Calculated properties

hexagonal NbTe$_2$ [P6$_3$/mmc]; SCAN+rVV10; density of states within about 0.4 eV of the Fermi level: 0.628 states/eV per atom